Calculated properties

PBEsol at r2SCAN's lattice run on ordered Hf₀.₅Zr₀.₅O₂ [Pc], Hᵢ-C_O complex, polar orthorhombic phase, Hf and Zr in alternate (001) planes, charge -1, at a 4-fold site of O, C1 symmetry, local vibrational mode: the 2nd highest of 3, a bend or wag of H across its bond to C finished: vibrational frequency in the harmonic approximation = 990 cm^-1
rev-vdW-DF2 run on H–Si(100)(2×1) with one Si–H bond per dimer atom, band of the Si-H stretch of SiH bonded to three Si (one mode per cell) at the reacting site before the step Si-H* + HfCl4 → Si-HfCl3* + HCl, slab model with a cell area of 1.2 nm² finished: vibrational frequency in the harmonic approximation = 2081 cm^-1
rev-vdW-DF2 run on H-covered 3C-SiC(001)-2×1, band of the bend of SiH bonded to two C and Si (the lower in wavenumber of 2 such; one mode per cell) at the reacting site before the step CH3(g) + H* → CH4(g) (at a surface Si atom), slab model with a cell area of 1.5 nm² (remark: less sure, as it couples to atoms that were held) finished: vibrational frequency in the harmonic approximation = 630 cm^-1
PBEsol at r2SCAN's lattice run on alpha-quartz SiO2 [P3221], S on O's site next to interstitial H, charge +1, C1 symmetry, local vibrational mode: the highest of 2, mainly a stretch of S-H (remark: rough, as the stretch pulls hard on its neighbours) finished: vibrational frequency in the harmonic approximation = 2168 cm^-1
HSE06 at r2SCAN's lattice run on ZnO, v_O-N_O complex, charge -1, Cs symmetry, local vibrational mode: the highest of 3 (remark: its lab check passed, but had no case like this) finished: vibrational frequency in the harmonic approximation = 653 cm^-1
DFT-r2SCAN run on bixbyite In2O3 [Ia-3], C on O's site next to W on In's site, charge +1, C1 symmetry, local vibrational mode: the 2nd highest of 2, mostly of atoms other than the defect's C (remark: its lab check passed, but had no case like this; may lie within the host's longitudinal optical band) finished: vibrational frequency in the harmonic approximation = 666 cm^-1
r2SCAN+rVV10 run on Co(0001), with a full layer of H in fcc hollows, band of the in-plane vibration of H bonded to three Co (mixed with the up-and-down vibration of H bonded to three Co; the highest in wavenumber of 4 such; 6 modes per cell), slab model with a cell area of 0.8 nm² (remark: such values missed their lab check in r2SCAN+rVV10) finished: intensity-weighted band centre (harmonic) = 1175 cm^-1, harmonic wavenumber with deuterium substituted for hydrogen = 831 cm^-1
ωB97X-D3(BJ) run on gaseous GeFI2, name: fluorodiiodogermyl radical finished: harmonic vibrational wavenumber (mode 1 of 6, in increasing order) = 64 cm^-1, harmonic vibrational wavenumber (mode 2 of 6, in increasing order) = 149 cm^-1, harmonic vibrational wavenumber (mode 3 of 6, in increasing order) = 152 cm^-1, harmonic vibrational wavenumber (mode 4 of 6, in increasing order) = 233 cm^-1, harmonic vibrational wavenumber (mode 5 of 6, in increasing order) = 295 cm^-1, harmonic vibrational wavenumber (mode 6 of 6, in increasing order) = 690 cm^-1